First-principles data

With vdW-DF3-opt2, we obtain for a thin (110)-oriented layer of LaCN2F (around 13 Å in thickness, indices relative to the ordered structure's axes, outermost F exchanged for Cl) an E_vac − E_CBM of 3.5 eV.
Calculations on a neutral copper vacancy in NiAgCu2 in #139 (32-atom supercell) with DFT (r2SCAN) yield an average nearest-neighbor outward relaxation at the defect site of -0.010 Å and a greatest distance moved by any host atom of 0.123 Å.
Calculations on a lutetium substitutional on yttrium in tetragonal YC2 (1-in-8 replacement) with HSE12s yield a DOS within ~0.4 eV of E_F of 0.220 states/eV per atom.
With r2SCAN+rVV10, we obtain for a neutral aluminum-on-rhodium antisite defect in Hf3Rh2NiInAl2 in #8 (27-atom simulation cell, with respect to the elemental phases) an energy of formation of 1.5 eV.
With hybrid DFT (HSE06), we obtain for a neutral hydrogen interstitial in Zr4SnC2Sb in #187 (32-atom simulation cell, with respect to the elemental phases) (remark: doubtful: it includes the strain energy of another functional's geometry) an energy of formation of 0.5 eV.
Calculations on a (010) slab of ordered Cd0.5Hg0.5S in #26 (7.2 Å slab) with PBEsol+D3(BJ) yield a calculated energy band gap of 1.1 eV.
Calculations on a neutral lead vacancy in TiPdPb in #216 (24-atom simulation cell, with respect to the elemental phases) with LAK (remark: doubtful: it includes the strain energy of another functional's geometry) yield an energy of formation of 2.9 eV.
Calculations on a neutral gold self-interstitial in Au5Ag7 in #25 (36-atom supercell) with DFT (PBEsol) (remark: doubtful) yield a DOS within ~0.4 eV of E_F of 0.258 states/eV per atom.
With r2SCAN+D3(BJ)-ATM, we obtain for a gold substitutional on indium in CuAu-ordered CuInS2 in #115 (1-in-8 replacement) (remark: doubtful: the moment doesn't fit the electron count, so bands are partly filled on this k-mesh) a net spin magnetisation per cell of 0.889 Bohr magnetons and a maximum local spin moment of 0.096 Bohr magnetons.
Calculations on the (100) surface of CrB-type LaGa in Cmcm (4.5 Å film) with PET-MAD-S 1.6 (machine-learned potential) yield a surface energy γ of 1.0 J m-2.
With DFT (r2SCAN), we obtain for a (110) slab of Pd5Au4Bi in #123 (4.7 Å slab) a surface energy γ of 1.0 J m-2.
Calculations on an iodine substitutional on selenium (next to 1 Ag, 2 Ga and 1 Mg) in MgAgGaSe3 in #8 (5.56% I substitution) with hybrid DFT (HSE06) yield a calculated max. energy gap near E_F of 1.141 eV and a calculated electronic gap between occupied and empty levels of 0.000 eV.
Calculations on a neutral oxygen self-interstitial in BaSr2O in #227 (32-atom simulation cell, with respect to the elemental phases) with SevenNet-l3i5 (machine-learned potential) yield an energy of formation of -6.1 eV.
With DFT-LDA, we obtain for Sb substituting for Pb (site 2 of 2) in PbO in P63mc (1 in 16) an energy of substitution of 0.5 eV.
Calculations on Sr2Mg3CdSb2Bi2 in Cm with AM05 yield a reciprocal of the direction-averaged inverse hole effective mass of 0.130 m_e.
Calculations on ZnGaBi in #216 with SevenNet-0 (machine-learned potential) (remark: without LO-TO splitting) yield a maximum zone-center phonon frequency (no LO-TO splitting) of 111 cm⁻¹.